Simulation summary

compound, space group, case, theory, result, observed
Li3GaN2, Ia-3, -, r2SCAN meta-GGA, formation energy -0.66 eV per atom, -
Cs5As3O10, P4_12_12, -, r2SCAN meta-GGA, atomic volume 21.2 A^3/atom, -
Mg21Ta10N30, Cm, -, GGA-PBEsol, formation energy -1.11 eV per atom, -
Rb2Na(20-23), P6_3/mmc, -, r2SCAN+rVV10, surface energy per unit area 0.10 J/m^2, -
IrPd21Ge8Te6(001), Cm, -, the study of adsorption in BEEF-vdW (on RPBE's structures), BEEF-vdW ensemble uncertainty in the H adsorption energy 0.26 eV; BEEF-vdW ensemble uncertainty in the S adsorption energy 0.14 eV; σ_BEEF-vdW(ΔE_ads(H) − ΔE_ads(S)) 0.15 eV, -
NbGeSb, P4/nmm, -, revTPSS, net magnetic moment μ 0.00 Bohr magnetons per atom, -
SrTe2O7, P2/c, -, r2SCAN meta-GGA, net magnetic moment μ 0.00 Bohr magnetons per atom, -
ScHf4TaO12, Cmm2, -, HSE06 hybrid DFT, net magnetic moment μ 0.00 Bohr magnetons per atom, -
Nd16O25, R3, -, r2SCAN meta-GGA, atomic volume 17.0 A^3/atom, -
AgHgCdGaS4, Pc, -, DD-r2SCANH with spin-orbit coupling, calculated Eg 2.00 eV, -
Fe5AlB4, Pmmm, -, r2SCAN meta-GGA, atomic volume 9.0 A^3/atom, -
ordered Ga0.5Al1.5O3, Pna2_1, -, r2SCAN meta-GGA, net magnetic moment μ 0.00 Bohr magnetons per atom, -
YAlO3, R-3c, -, r2SCAN meta-GGA, formation energy -3.61 eV per atom, "YAlO3 (perovskite, Pnma): formation enthalpy = -1813.4 kJ/mol (298 K)"
Ru2Pt, R-3m, -, r2SCAN meta-GGA, bulk elastic modulus 307 GPa, -
AgCuZnSiS4(210), Pna2_1, -, r2SCAN meta-GGA, surface energy per unit area 0.31 J/m^2, -
Na2Si4O9, P-1, -, HSE06 hybrid DFT, calculated Eg 6.22 eV, -
CuMn2GaO6, C2/c, -, r2SCAN+U, net magnetic moment μ 0.00 Bohr magnetons per atom, -
Zn3(OH)2S2, Fdd2, -, HSE06 hybrid DFT, calculated Eg 2.84 eV, -
KRh2Sb2, Pnma, -, r2SCAN+rVV10, atomic volume 23.5 A^3/atom, -
KIr2O4, Pmmn, "neutral point defect V_O, O-rich", r2SCAN meta-GGA, formation enthalpy 2.67 eV, -
Ca4Ir6O19(100), I23, -, r2SCAN meta-GGA, surface energy per unit area 0.98 J/m^2, -
Sc3Zr2Ni5Sn5(010), Imm2, no spin, r2SCAN meta-GGA, surface energy per unit area 1.50 J/m^2, -
Pa4HfV4Si3O28, R3, -, r2SCAN meta-GGA, net magnetic moment μ 0.00 Bohr magnetons per atom, -
Co2Pd, I4/mmm, -, r2SCAN meta-GGA, crystallographic density Dx 10.07 g/cc; formation energy ΔEcp relative to the most competing phases 64 meV per atom; atomisation energy per atom 4.47 eV per atom; N(EF) 0.80 per eV per atom, -
Cu2BeSiSe2S2, Pc, -, HSE06 hybrid DFT, calculated minimum vertical gap between the valence and conduction bands 2.97 eV; crystallographic density Dx 4.37 g/cc; formation energy ΔEcp relative to the most competing phases 9 meV per atom, -
NaYZn(SO4)3, R3c, -, HSE06 hybrid DFT, calculated Eg 6.63 eV, -
LaInSe2, R-3m, -, "the study of doping limits (r2SCAN+rVV10, against HSE06's band edges)", p-type pinning energy relative to the VBM 0.08 eV, -
Al8NbMo3N16H8, P-3m1, -, r2SCAN meta-GGA, crystallographic density Dx 3.60 g/cc; formation energy ΔEcp relative to the most competing phases 72 meV per atom; atomisation energy per atom 5.07 eV per atom; N(EF) 0.10 per eV per atom, -
ZnNiP2S6, P21/c, (001) surface, r2SCAN+rVV10, IP 6.45 eV, -
Bi2Nb4O13, Cmc2_1, -, r2SCAN+rVV10, atomic volume 12.4 A^3/atom, -
MoSb2O8, P-1, -, HSE06 hybrid DFT, calculated Eg 1.88 eV, -
FeTaO4, P2/c, -, r2SCAN+U, atomic volume 10.9 A^3/atom, -